Q: What does DFT (r2SCAN) give for SrBeSi (P63/mmc)?
A: The minimum Grüneisen parameter of zone-center modes above 50 cm⁻¹ is 0.46, the Grüneisen constant of the highest-wavenumber vibration at the Brillouin zone centre is 1.49, the pressure coefficient dν/dP of the highest optical mode at Γ is 10.80 cm⁻¹ per GPa, the frequency of the highest optical mode at q = 0 neglecting LO–TO splitting is 428 cm⁻¹, the pressure derivative of the highest Raman-active phonon frequency is 10.80 cm⁻¹ per GPa and the bulk modulus from hydrostatic compression is 59 GPa.

Q: What does r2SCAN+rVV10 give for AlCo2Ge2 (P2/m, #10)?
A: The minimum Grüneisen parameter of zone-center modes above 50 cm⁻¹ is 1.35, the Grüneisen constant of the highest-wavenumber vibration at the Brillouin zone centre is 1.73, the pressure derivative of the highest Raman-active phonon frequency is 3.89 cm⁻¹ per GPa, the pressure coefficient dν/dP of the highest optical mode at Γ is 3.89 cm⁻¹ per GPa, the frequency of the highest optical mode at q = 0 neglecting LO–TO splitting is 390 cm⁻¹ and the bulk modulus from hydrostatic compression is 173 GPa.

Q: What does DFT (r2SCAN) give for AcBeSi (P63/mmc)?
A: The minimum Grüneisen parameter of zone-center modes above 50 cm⁻¹ is 0.67, the Grüneisen constant of the highest-wavenumber vibration at the Brillouin zone centre is 1.49, the pressure coefficient dν/dP of the highest optical mode at Γ is 9.70 cm⁻¹ per GPa, the frequency of the highest optical mode at q = 0 neglecting LO–TO splitting is 487 cm⁻¹, the pressure derivative of the highest Raman-active phonon frequency is 9.68 cm⁻¹ per GPa and the bulk modulus from hydrostatic compression is 75 GPa.

Task: estimate the DFT (r2SCAN) result for BeIr2Pt6Si3 (Cmmm, #65).
Answer: minimum Grüneisen parameter of zone-center modes above 50 cm⁻¹ 1.45, Grüneisen constant of the highest-wavenumber vibration at the Brillouin zone centre 2.17, pressure coefficient dν/dP of the highest optical mode at Γ 4.31 cm⁻¹ per GPa, frequency of the highest optical mode at q = 0 neglecting LO–TO splitting 477 cm⁻¹, pressure derivative of the highest Raman-active phonon frequency 1.77 cm⁻¹ per GPa and bulk modulus from hydrostatic compression 240 GPa

Q: What does DFT (r2SCAN) give for ZnGa2GeN4 (I-42m)?
A: The minimum Grüneisen parameter of zone-center modes above 50 cm⁻¹ is 0.37, the Grüneisen constant of the highest-wavenumber vibration at the Brillouin zone centre is 1.27, the pressure coefficient dν/dP of the highest optical mode at Γ is 4.83 cm⁻¹ per GPa, the frequency of the highest optical mode at q = 0 neglecting LO–TO splitting is 734 cm⁻¹, the pressure derivative of the highest Raman-active phonon frequency is 4.83 cm⁻¹ per GPa and the bulk modulus from hydrostatic compression is 193 GPa.